DFT results

LiBiSeTe (Pmn21) (+2% uniaxial strain along [001]) was studied in DFT-PBEsol, where its electron band mass equals 0.29 mₑ.
CuGaSiO4 (Cc) (+3% biaxial strain in the (001) plane) was studied in DFT-PBE, where its electron band mass equals 1.47 mₑ.